Calculations on In3Ga2As2PSb2 [C2] with HSE06 hybrid DFT (remark: doubtful: it includes the strain energy of another functional's geometry) yield an energy of mixing ΔE_mix (reference states: In3Ga2As3Sb2 and In3Ga2P3Sb2, both in space group I-4m2) of 1.189 meV/atom.
With r2SCAN meta-GGA, we obtain for orthorhombic As3Ga4In6P3Sb4 [C222] an energy of mixing ΔE_mix (reference states: In3Ga2As3Sb2 and In3Ga2P3Sb2, both in space group I-4m2) of -0.305 meV/atom.